Calculated properties

formula  space group  theory  absorption cross section per particle volume (C_abs/V) for a small sphere immersed in water, 400 to 700 nm [μm²/μm³]  absorption cross section per particle volume (C_abs/V) for a small sphere immersed in water, 700 to 1350 nm [μm²/μm³]
Hf3IrPd2Al3  P-62m, No. 189  r2SCAN  16  5.1